First-principles data

With HSE, we obtain for a (001)-cut slab of titanium germanide (TiGe) (~9 Å thick, outermost Ti replaced by Hf) a vacuum work function of 3.6 eV.

Calculations on a (0001)-oriented surface of Au-Cu-Zn compound Au2CuZn4 (space group R-3m) (13.6 Å thick film) with BLYP yield an electronic density of states near the Fermi level (within about 0.2 eV) of 0.282 states/eV per atom.